{"formula": "BiRhBaO6", "sg": "No. 149", "case": "neutral Rh self-interstitial (Rh(i)), supercell of 27 atoms", "xc": "hybrid DFT (HSE06)", "remark": "doubtful", "calculated largest gap near EF [eV]": 0.958}
{"formula": "HgK2Te2", "sg": "No. 12", "case": "(010) slab, film thickness 10.6 Å", "xc": "PBEsol+D3", "remark": "doubtful: it includes the strain energy of another functional's geometry", "surface energy σ [J/m²]": 0.22}
{"formula": "wolframite-type ScTaO4", "sg": "P2/c", "case": "Hf substituting for Ta, 25% Hf", "xc": "DSH", "calculated largest gap near EF [eV]": 5.248, "calculated E_LUMO − E_HOMO [eV]": 1.045, "total spin magnetic moment of the cell [Bohr magnetons]": 1, "maximum atom-resolved spin moment [Bohr magnetons]": 0.437}
{"formula": "Ni3RuV3Si5", "sg": "No. 160", "xc": "DFT-PBEsol", "density of states within about 0.4 eV of the Fermi energy [states/eV per atom]": 0.655, "spin polarization P close to the Fermi level [%]": -0.17, "maximum atom-resolved spin moment [Bohr magnetons]": 0.139}
{"formula": "Ag2TeI6", "sg": "No. 162", "case": "freestanding sheet, number of layers: 4", "xc": "PBEsol+D3(BJ)", "ionisation energy [eV]": 5.75}
{"formula": "Nb5S4", "sg": "I4/m", "case": "Te substituting for S, 1 in 12", "xc": "r2SCAN+SOC", "remark": "doubtful: it includes the strain energy of another functional's geometry", "ΔE_sub [eV]": 1.68}
{"formula": "YCu6Ge2", "sg": "P4/mmm", "case": "neutral Y vacancy, 36-atom cell, from the pure elements", "xc": "DFT (r2SCAN)", "E_f [eV]": 3.97}
{"formula": "Al2NbZr3C2", "sg": "No. 156", "case": "(11-20) slab, film thickness 6.5 Å", "xc": "DFT (r2SCAN)", "calculated band gap Eg [eV]": 0.00}
{"formula": "NiSiP2", "sg": "P3m1", "xc": "DFT (r2SCAN)", "a [Å]": 3.471, "c [Å]": 6.395, "crystallographic density Dx [g/cc]": 3.701, "average distance from each atom to its closest neighbor [Å]": 2.215, "smallest interatomic separation [Å]": 2.175}
{"formula": "Ni5Sn", "sg": "R32", "case": "neutral Ni vacancy (next to 10 Ni and 2 Sn), 24-atom cell", "xc": "hybrid DFT (HSE06)", "remark": "doubtful: the cells may be in different spin or electronic states, so their differences needn't come from the stated change", "density of states within about 0.4 eV of the Fermi energy [states/eV per atom]": 0.297, "spin polarization P close to the Fermi level [%]": -15.78, "total spin magnetic moment of the cell [Bohr magnetons]": 12.28, "maximum atom-resolved spin moment [Bohr magnetons]": 0.926}
{"formula": "CoNi2Cu5", "sg": "R3m", "xc": "EAM (force field)", "bulk modulus B0 [GPa]": 139}
{"formula": "Al6Au2Pd", "sg": "No. 12", "case": "neutral Au-site vacancy (V(Au)), 45 atoms per supercell, pure elements as reference", "xc": "DFT (LDA)", "remark": "doubtful: it includes the strain energy of another functional's geometry", "E_f [eV]": 2.93}
{"formula": "monoclinic Nb6C5", "sg": "C2/m", "case": "Ag substituting for Nb (site 2 of 2), 1 in 18", "xc": "HSE12s", "density of states within about 0.4 eV of the Fermi energy [states/eV per atom]": 0.254}
{"formula": "Au4AgSn", "sg": "C2/m", "xc": "SevenNet-0 (machine-learned potential)", "lowest q = 0 optical phonon frequency ν_opt (minus sign if imaginary) [cm-1]": 20.90}
{"formula": "Ga3Al2InTe3Se3", "sg": "No. 8", "xc": "PET-OMAD-S+D3(BJ) (machine-learned potential)", "formation enthalpy [eV per atom]": -0.38}
{"formula": "Pd8Si2S", "sg": "C2/m", "case": "(110) surface, 7.6 Å film", "xc": "DFT-PBEsol", "remark": "doubtful: the cells may differ in a second way, such as a distortion that only some of them made, so their differences needn't come from the stated change", "surface energy σ [J/m²]": 1.39}
{"formula": "LiHfRhPb", "sg": "F-43m", "xc": "EV93", "median optical transition energy E_med [eV]": 3.034}
{"formula": "Au12Ba", "sg": "No. 12", "case": "neutral Au-site vacancy (V(Au)) (site 4 of 6), supercell of 26 atoms, under gold-rich conditions", "xc": "DFT-PBEsol", "E_f [eV]": 0.35}
{"formula": "AlGaBa", "sg": "No. 187", "xc": "hybrid DFT (HSE06)", "calculated band gap Eg [eV]": 0.00}
{"formula": "AuV2", "sg": "No. 12", "xc": "GAM", "density of states within about 0.2 eV of the Fermi energy [states/eV per atom]": 1.009}
{"formula": "Mg2Zr2Ti", "sg": "I4/mmm", "xc": "EAM (force field)", "G_Hill [GPa]": 30.22, "Young's modulus (Voigt–Reuss–Hill average) [GPa]": 80.71, "elastic tensor component C11 [GPa]": 141.3, "elastic tensor component C12 [GPa]": 42.09, "elastic tensor component C13 [GPa]": 69.29, "elastic tensor component C33 [GPa]": 95.90}
{"formula": "Na4AuCoO5", "sg": "Cmcm", "case": "neutral O vacancy (3-fold site), 44-atom cell", "xc": "DFT (r2SCAN)", "total spin magnetic moment of the cell [Bohr magnetons]": 14, "maximum atom-resolved spin moment [Bohr magnetons]": 2.808}
{"formula": "SiBiTe3", "case": "Sn on the Bi site (Sn(Bi)) in a sheet, x_Sn = 25%", "xc": "DFT (r2SCAN)", "work function [eV]": 4.97}
{"formula": "Cd2KRbAs2", "sg": "No. 164", "case": "neutral Rb-site vacancy (V(Rb)), 24 atoms per supercell, pure elements as reference", "xc": "DFT-PBEsol", "E_f [eV]": 2.06}
{"formula": "Pt2YLa", "sg": "No. 38", "case": "(010) slab, film thickness 7.6 Å", "xc": "DFT-PBEsol", "work function [eV]": 3.19}
{"formula": "cubic ZnO2", "case": "Pb on the Zn site (Pb(Zn)), site fraction 1/16", "xc": "DFT (r2SCAN)", "ΔE_sub [eV]": 2.16}
{"formula": "HMgOF", "sg": "Pmn21", "xc": "r2SCAN-L", "remark": "doubtful", "hole effective mass (harmonic mean over directions) [m_e]": 1.745}
{"formula": "In8PdY2", "sg": "No. 123", "xc": "DFT (r2SCAN)", "a [Å]": 4.664, "c [Å]": 12.02}
{"formula": "HgRbCsTe", "sg": "No. 216", "case": "As on the Te site (As(Te)), site fraction 1/8", "xc": "DFT (LDA)", "total spin magnetic moment of the cell [Bohr magnetons]": 1}
{"formula": "NbNaK2O4", "sg": "No. 82", "case": "(100) slab, film thickness 5.7 Å", "xc": "vdW-DF2", "CBM depth below vacuum [eV]": 0.80}
{"formula": "Nb3B2", "sg": "No. 127", "case": "In on the Nb site (In(Nb)) (6-fold site), site fraction 1/18", "xc": "r2SCAN+SOC", "remark": "doubtful: it includes the strain energy of another functional's geometry", "ΔE_sub [eV]": 4.11}
{"formula": "In3Ga3Al2P8", "sg": "P222", "case": "Zn substituting for Al, 1 in 4", "xc": "r2SCAN-L", "remark": "doubtful: it includes the strain energy of another functional's geometry", "ΔE_sub [eV]": 1.45}